{"formula": "Si3Ge (space group P-4m2) in which Ga replaces 0.694% of the Si atoms (2.5×10²⁰ cm⁻³)", "case": "ordered alloy host, neutral dopants in a periodic supercell, site with 2 Si and 2 Ge neighbors, lattice fixed at undoped r2SCAN values, C_2v site, without spin-orbit coupling", "xc": "LAK on r²SCAN geometries", "remark": "not checked against measurements; another form is close in energy, and other methods may prefer it", "Fermi energy below the valence band edge for jellium doping of the pure host to the same hole density [eV]": 0.143}
{"formula": "reaction Ir(EtCp)(cod)* → Ir(cyclo[CCH2CH2CHCHCH2CH2CH])(EtCp)* + H* on Ir(211) precovered with 5.5 H per nm²", "case": "1.82 nm² cell, cod: 1,5-cyclooctadiene", "xc": "rev-vdW-DF2", "remark": "this method missed its lab check on clean surfaces' barriers; an adsorbate's ring lies on the surface, and has nearly left its metal; the barrier may be far too high, as the path may not begin at the reactant's lowest pose", "E_a from the adsorbed reactant [eV]": 0.67}
{"formula": "monoclinic HfO2(-111) with oxygen replaced by sulfur at 0.8 per nm², starting from the clean surface", "case": "recoil ejection of S from the surface, 8.819 eV primary knock-on atom S in the topmost position, 3 S–Hf bonds to the slab, directed along the normal toward vacuum, 1.31 nm² cell, 0 K, one simulation", "xc": "r²SCAN molecular dynamics", "elevation of S relative to its starting height at an elapsed time of 91.91 fs [Å]": 3.56}
{"formula": "near-interfacial V_O defect with one S atom added, a-HfO2 on a-InGaZn4O7", "case": "0.2 Å deep in a-HfO2, measured from interface 1", "xc": "r²SCAN", "remark": "one site in one model; a metastable level in HSE06; the defect moves or rebonds away from this site; includes a wider rearrangement of the stack; an unsure charge correction; its depth differs with its charge; the same calculation in HSE06 missed its lab check", "thermodynamic charge-state transition energy (+5/+4) measured from the valence band top of amorphous InGaZn4O7 [eV]": 0.83}
{"formula": "Ga2O3 with an amorphous structure", "case": "Ga atom (neighbours O at 1.79, 1.88 and 1.88 Å; H at 1.62 Å; nearest metal Ga at 3.09 Å; 1.62 Å from the defect) at an O vacancy holding one H (charge +1; as H on metal; the missing O was bonded to 3 Ga; nearest metals Ga at 1.9 Å, Ga at 2.0 Å, Ga at 2.4 Å, Ga at 2.8 Å and Ga at 3.6 Å)", "xc": "r²SCAN ΔSCF", "remark": "not checked against measurements; a learned potential made the glass; without the cell's charged background, about 0.2 eV higher per unit of positive charge", "ΔE_B(Ga 2p) with respect to the pristine-film Ga average [eV]": 0.14}
{"formula": "wurtzite BeO", "sg": "P63mc", "case": "pair made of beryllium-site lithium and beryllium-site lithium, ground-state structure at each charge state q", "xc": "r²SCAN", "remark": "not checked against measurements", "V_rel (q = 0) [Å^3]": 11.3, "slope of the defect formation energy versus biaxial strain in the (001) plane (tensile positive) for charge state 0 [meV/%]": -205, "dE_f/dε for uniaxial stress ∥ [100] (ε > 0 in tension, q = 0, min. over orientations) [meV/%]": -151, "rate of change of the formation energy with uniaxial-stress tensile strain along [100], q = 0, highest value over orientations [meV/%]": 37}
{"formula": "4H-SiC", "sg": "P63mc", "case": "pair made of carbon-site sulfur and the nitrogen interstitial, 4H polytype, charge +1, on the C site with 4 Si at 1.88 to 1.90 Å, atom: N with 1 C at 1.43 Å and 2 Si at 1.64 to 1.90 Å, part of the defect", "xc": "r²SCAN", "ground-state q_Bader(N) [e]": -1.86}
{"formula": "CH2OH adsorbed on Mo(321) precovered with 1.2 C6H6 per nm²", "case": "1.67 nm² cell", "xc": "rev-vdW-DF2", "remark": "this method missed its lab check on clean surfaces", "energy of formation from CH4(g), H2O(g) and H2(g) [eV]": 0.37}
{"formula": "cristobalite-like GeSe2", "sg": "I-42d", "case": "interstitial Ni", "xc": "r²SCAN+rVV10 with HSE06 band edges", "remark": "a lower state may be missing", "zero-phonon transition energy for hole capture by the q = 0 defect [eV]": 1.35, "relaxation energy for hole capture in charge state 0 [eV]": 0.31, "mean phonon energy ħω for hole capture at q = 0 [meV]": 17, "lower bound on the Huang–Rhys factor S for hole capture in charge state 0": 18.1, "ΔE_b (classical, nonradiative hole capture, q = 0) [eV]": 0.88, "PL band width W(300 K) for hole capture by the 0 state [eV]": 0.30}
{"formula": "aqueous-phase [Ru(C2HO4)(H2O)5]+", "case": "octahedral, singlet, ligand bound by 1 carboxyl O, protonated at carboxyl O; ligand, in any protonation state: oxalate", "xc": "ωB97M-V/SMD//B3LYP-D4 with 12 explicit outer waters", "net IAO charge on the outer-sphere waters [e]": 0.37}
{"formula": "Mn_Si at the coincidence interface of tetragonal WSi2(110) with 3C-SiC(111) terminated by Si", "case": "A = 0.71 nm² per solute, coincidence lattice of 4:9 surface meshes, azimuthal rotation 0.2°, SiC strained by -1.7% and -2.5%", "xc": "RPBE", "remark": "not checked against measurements; an idealized interface, with no sites tried inside the SiC", "energy of the solute at its most stable segregation site minus that on a substitutional site in bulk WSi2 [eV]": -1.03}
{"formula": "low quartz (SiO2)", "case": "pair made of silicon-site carbon and silicon-site magnesium, ground-state structure at each charge state q", "xc": "DD-r²SCAN", "remark": "not checked against measurements", "charge-state transition level (0/-) referenced to the VBM [eV]": 3.79}
{"formula": "hcp Ru symmetric tilt grain boundary with boundary plane (10-11) and tilt axis [1-210]", "case": "normal tensile loading at 0 K, zero lateral strain, bicrystal of 28 sites, 2.7 Å minimum width, 14 Å GB spacing, cutoff 450 eV", "xc": "r²SCAN", "mean lateral stress at maximum σ_n, tensile stresses positive [GPa]": 18.5, "in-plane shear stress on the boundary at peak normal stress [GPa]": 0.7}
{"formula": "Fe(CO)2(PH3)⁺ + CO + 2e⁻ channel in electron ionization of gas-phase Fe(CO)3(PH3)", "xc": "CCSD(T)//ωB97X-D3(BJ)", "remark": "not checked against measurements; some of this molecule's thresholds have a large triples correction; a ground state's spin is unsure; spin-contaminated", "reaction threshold energy from thermochemistry at 0 K [eV]": 8.12}
{"formula": "InP", "sg": "F-43m", "case": "ordered alloy with Sn on 1 of 8 In sites, neutral In7SnP8 cell of symmetry F-43m, in shear on (111) along [11-2], other stresses relaxed", "xc": "r²SCAN", "shortest In–P bond length at peak stress among bonds present in the unstrained crystal [Å]": 2.54, "max. In-P interatomic distance at max. stress (zero-strain neighbor list) [Å]": 2.67, "shortest Sn–P bond length at peak stress among bonds present in the unstrained crystal [Å]": 2.56, "max. Sn-P interatomic distance at max. stress (zero-strain neighbor list) [Å]": 2.64}
{"formula": "Pca2₁ HfO2 with 6.25% Sr on cation sites, compensated by vacancies on 3.12% of O sites", "case": "ε = 0% (biaxial), (001) film, Hf30Sr2O62 SQS supercell, uniform P reversal along the tetragonal-mediated path", "xc": "r²SCAN", "remark": "the same calculation in r2SCAN+rVV10 missed its lab check; the tetragonal structure is distorted; real films switch at far lower fields", "E_c,int from the path's maximum slope, forward direction [MV/cm]": 15.1, "intrinsic E_c from the steepest slope of the path (backward) [MV/cm]": 5.5}
{"formula": "amorphous InGaZnO_x (In/Ga/Zn molar ratio 3/1/1)", "case": "In atom (bonded to 5 O at 2.06 to 2.28 Å), defect-free, melt-quenched sample 6", "xc": "HSE06 on r²SCAN geometries", "remark": "such values missed their lab check, which had only other elements; a learned potential made the glass", "C_Q (e²qQ/h) of ¹¹⁵In [MHz]": -319}
{"formula": "the aqueous cleavage of the Si-N bond of Si(CH2SiH3)(OH)2-NHSiH3 (a cluster model of SiCN) by H3PO4 with H3O⁺", "case": "3 further explicit waters, etchant at 1 mol/L, its parts already together, associative path", "xc": "ωB97M-V/SMD//B3LYP-D4", "remark": "this method missed its lab check; in ωB97M-V/SMD it lies below a neighboring minimum, so is no barrier from that side", "ΔG of TS2 vs. separated reactants (Si–N cleavage, 25 °C) [kJ mol⁻¹]": 8.0}
{"formula": "wurtzite AlN", "sg": "P63mc", "case": "Ti on Al's site next to interstitial H, charge -1, spin 1/2, about Cs symmetry, nucleus: Al with 4 N at 1.83 to 1.91 Å, 3.17 Å from the atom with the most spin, mean of 2 alike", "xc": "PBEsol on HSE06 geometries", "remark": "the sign means little, as η is near 1", "²⁷Al quadrupolar coupling constant [MHz]": 3.27}
{"formula": "wurtzite GaN", "case": "gallium-site calcium, charge 0, spin 1/2, about Cs symmetry, nucleus: Ca with 4 N at 2.20 to 2.26 Å, part of the defect, 2.26 Å from the atom with the most spin", "xc": "HSE06", "remark": "the isotropic part lacks core polarization", "smallest-magnitude principal value of the ⁴³Ca hyperfine tensor [MHz]": -5.18, "middle principal ⁴³Ca hyperfine interaction constant by absolute value [MHz]": -5.22, "principal ⁴³Ca hyperfine coupling largest in magnitude [MHz]": -26.0}
{"formula": "EtOH adsorbed on bare Si(111), with adatoms and rest atoms (2×2)", "case": "coverage 0.65 per nm², intact", "xc": "r²SCAN+rVV10", "surface deformation energy [eV]": 0.06, "distortion energy of the adsorbate, E_dist,ads [eV]": 0.07, "adsorbate-surface interaction energy E_int at the adsorbed geometry [eV]": -0.80, "nonlocal correlation contribution to the adsorption energy (dispersion) [eV]": -0.18}
{"formula": "(0001) surface of fluorinated α-Al2O3, 15.3 F atoms/nm²", "case": "ligand transfer F* + TiCl4 → Cl* + TiFCl3, which hands Cl to a top Al atom (originally bonded to 3 O and 3 F; already with 2 Cl in place of as many F), A = 1.37 nm² per surface cell", "xc": "r²SCAN+rVV10", "remark": "a surface atom is also pulled from its site; the product has a lower form", "ZPE correction to the reaction energy (separated reactants → separated products) [eV]": -0.06}
{"formula": "zinc-blende ZnS", "case": "sulfur-site phosphorus, spin magnetic moments of 1 and 0 μB in charge states +2 and +1, respectively", "xc": "DD-r²SCAN", "remark": "one charge is never the lowest (negative U); such values missed their lab check", "ħΩ (charge +2, +2/+1 configuration coordinate) [meV]": 14, "Franck–Condon shift d_FC in charge state +1, from the geometry of charge state +2 [eV]": 0.78, "electron–phonon coupling strength (Huang–Rhys factor) in charge state +1, from the geometry of charge state +2": 39, "ħΩ (charge +1, +2/+1 configuration coordinate) [meV]": 19, "photoluminescence linewidth at 0 K for recombination of a conduction-band electron with the defect in charge state +2 [eV]": 0.28}
{"formula": "amorphous InGaZnO_x (In/Ga/Zn molar ratio 4/1/1)", "case": "O atom (bonded to 2 In and 1 Ga; 2.83 Å from the defect) at interstitial H (charge -1; as H on metal; nearest metals In at 1.8 Å, In at 2.1 Å, Zn at 3.0 Å, In at 3.1 Å and In at 3.4 Å)", "xc": "r²SCAN", "remark": "such values missed their lab check; a learned potential made the glass; usually not the lowest form at this charge", "¹⁷O quadrupole coupling constant (C_Q) [MHz]": 4.30, "quadrupolar asymmetry parameter η_Q": 0.65}
{"formula": "Ge(111) with one H bonded to every outermost Ge atom", "case": "etch step (*Ge)3Ge(CH3) + HCl(g) → (*Ge)2GeCl(CH3) + *GeH (HCl breaking the Ge-Ge back bond), A = 1.25 nm² per surface cell", "xc": "r²SCAN+rVV10", "remark": "not checked against measurements", "adsorption energy E_ads prior to reaction, with negative values for exothermic adsorption [eV]": -0.15, "energy of the product relative to the separated reactants [eV]": 0.44}
{"formula": "an O vacancy with added S near the interface of amorphous Al2O3 on amorphous In3GaZn2O8", "case": "0.4 Å into the amorphous In3GaZn2O8 from interface 1", "xc": "r²SCAN", "remark": "one site in one model; the glass itself may hold the carrier; the passivant doesn't stay bonded at the defect; includes a wider rearrangement of the stack; an unsure charge correction; its depth differs with its charge; the same calculation in HSE06 missed its lab check", "thermodynamic charge-state transition energy (+6/0) measured from the valence band top of amorphous In3GaZn2O8 [eV]": 1.03}
{"formula": "C-doped InN (P63mc, 2.78% of In sites substituted, 8.9×10²⁰ cm⁻³)", "case": "periodic neutral dopants, r2SCAN lattice of the undoped material, dopant site symmetry m, SOC not included", "xc": "HSE06 on r²SCAN geometries", "remark": "not checked against measurements", "shift of the lowest split CBM level upon doping [eV]": -0.430, "spectral weight of the lowest sublevel of the split CBM [%]": 13, "energy of the second-lowest split conduction-band-edge level in the doped crystal relative to the undoped edge [eV]": -0.103, "spectral weight of the second-lowest level of the split conduction band edge [%]": 80}
{"formula": "the aqueous half-reaction [TeOF5(OH)]²⁻ + 2 H⁺ + 2 e⁻ ⇌ [TeF5(OH)]²⁻ + H2O", "xc": "ωB97M-V/SMD//B3LYP-D4 with 12 explicit outer waters plus a DLPNO-CCSD(T) correction found without them", "remark": "the method's mean absolute error on like measurements is 0.08 V", "standard electrode potential vs SHE [V]": 1.29}
{"formula": "outward N diffusion at NiSi2(111) (Si-terminated)", "case": "adsorbed nitrogen at 5.9 atoms per nm² (3 per cell), only the most loosely bound atom below the surface, moving from its most favorable site between 2.58 and 5.16 Å deep to the most favorable one at most 2.58 Å deep", "xc": "BEEF-vdW on rescaled rev-vdW-DF2 geometries", "remark": "not checked against measurements; the layer reconstructs the surface, and other reconstructions may be lower; a whole plane shifted sideways, so it may depend on the slab's size; not the effective barrier, as the route passes a lower minimum that would trap the atom", "transition-state energy relative to the initial state, excluding zero-point energy [eV]": 0.39}
{"formula": "Ge-substituted wurtzite Zn0.67Mg0.33O (cation-site fraction 4.17%) with compensating cation vacancies (cation-site fraction 4.17%)", "case": "fully relaxed, one Zn28Mg16Ge2O48 SQS, lowest unconstrained polarization switching pathway found for 48 f.u.", "xc": "LDA", "remark": "not checked against measurements", "polarisation switching barrier [meV per formula unit]": 18.6}
{"formula": "gas-phase dissociation Co(NH2)(cod)⁻ → Co(NH2)⁻ + cod", "case": "cod: 1,5-cyclooctadiene", "xc": "ωB97M-V//ωB97X-D3(BJ)", "remark": "not checked against measurements; spin-contaminated", "D(0 K) [eV]": 1.40}
{"formula": "β-ZrF4(100)", "case": "reaction Zr* + 4 F* + 2 H2O(g) → Zr vacancy + ZrF2(OH)2(g) + 2 HF(g) at a top Zr atom (originally bonded to 6 F), 1.54 nm² cell", "xc": "r²SCAN+rVV10", "remark": "this method missed its lab check on which materials etch", "overall reaction energy per atom removed [eV]": 4.55}